Simulation summary

Within r2SCAN+rVV10, HfCl4 adsorbed on a full inhibitor layer of FC6H4NH2 (bound by FC6H4NH2 → C6H5NF* + ½ H2; 2.7 per nm²), less one molecule per cell, on bare W(110) slab (A = 1.48 nm² per cell) is found to have a shortest distance from the molecule's Cl to the surface's W of 2.57 angstrom, a minimum Hf(molecule)–N(inhibitor) distance of 2.27 angstrom, a precursor Hf height relative to the top of the undisturbed layer (highest heavy atom) of 0.3 angstrom and a total Bader charge of the adsorbed molecule of -0.16 e.

Within r2SCAN+rVV10, MoCl5 adsorbed on clean β-Mo₂N-type tetragonal W₂N(001) (A = 1.46 nm² per cell) (remark: the slab has a lower form) is found to have a shortest distance from the molecule's Cl to the surface's W of 2.41 angstrom, a maximum fractional increase in the molecule's Mo-Cl bond length upon adsorption of 11 % and a total Bader charge of the adsorbed molecule of -1.58 e.